1. AlN, layered hexagonal, buckling suppressed by constraint, cation-site dopants Ca (25%) and Ge (25%), cell and ions relaxed to zero stress, single Al₂₄Ca₁₂Ge₁₂N₄₈ SQS cell: r²SCAN+rVV10 Bader charge of Al (average) 2.50 e, Bader charge of Ca (average) 1.42 e, Bader charge of Ge (average) 2.01 e, Bader charge of N (average) -2.11 e
2. rock salt AlN with C on 4.17% of the anion sites and O on 4.17% of the anion sites, fully relaxed Al₄₈C₂N₄₄O₂ supercell: r²SCAN+rVV10 Bader charge of Al (average) 2.54 e, Bader charge of N (average) -2.55 e, Bader charge of O (average) -1.81 e, Bader charge of C (average) -3.20 e
3. Zn+Si co-substituted Al₀.₇₅Sc₀.₂₅N in the zinc blende structure (cation site fractions: Zn 4.17%, Si 4.17%), cell and ions relaxed to zero stress, single Al₃₂Sc₁₂Si₂Zn₂N₄₈ SQS cell: r²SCAN+rVV10 Bader charge of Al (average) 2.48 e, Bader charge of Sc (average) 1.86 e, Bader charge of Zn (average) 1.05 e, Bader charge of Si (average) 3.12 e, Bader charge of N (average) -2.30 e
4. rock salt Al0.75Sc0.25N with Zn on 4.17% of the cation sites and Zr on 4.17% of the cation sites, stress-free, one quasi-random Al32Sc12Zr2Zn2N48 cell: r²SCAN+rVV10 Bader charge of Al (average) 2.52 e, Bader charge of Sc (average) 1.90 e, Bader charge of Zn (average) 1.14 e, Bader charge of Zr (average) 2.39 e, Bader charge of N (average) -2.30 e
5. monoclinic P21/c Hf₀.₅Zr₀.₅O₂ co-doped with Al (3.12%) and P (3.12%) on the cation sublattice, cell and ions relaxed to zero stress, single Hf₁₅Zr₁₅AlPO₆₄ SQS cell: r²SCAN+rVV10 Bader charge of Al (average) 2.60 e, Bader charge of Hf (average) 2.72 e, Bader charge of Zr (average) 2.68 e, Bader charge of P (average) 3.86 e, Bader charge of O (average) -1.37 e